Computed values

| Formula | Functional | Remark | Migration barrier [eV] |
|---|---|---|---|
| diffusion of the pair of substitutional As and a vacancy on Si sites in bulk C11b MoSi2 | RPBE | not checked against measurements | 0.83 |